compound, space group, theory, remark, formation energy [eV atom⁻¹]
SnSbBr, P3m1, TPSS, doubtful: it includes the strain energy of another functional's geometry, -0.14
NiGeAs, "F-43m, no. 216", r²SCAN, -, -0.07
NbMo2Si6, "C222, no. 21", rev-vdW-DF2, doubtful: it includes the strain energy of another functional's geometry, -0.46
Ti6C5, "C2/m, no. 12", rSCAN, doubtful: it includes the strain energy of another functional's geometry, -1.05
TiGeO4, "F-43m, no. 216", r²SCAN, -, -2.48
ZrTiSi4, "F222, no. 22", PBE, -, -0.53
CaPbHf2O6, "P4/mmm, no. 123", PW91, doubtful: it includes the strain energy of another functional's geometry, -2.87
Mn2Fe4CdSn, "R-3m, no. 166", PBEsol, doubtful: it includes the strain energy of another functional's geometry, 0.34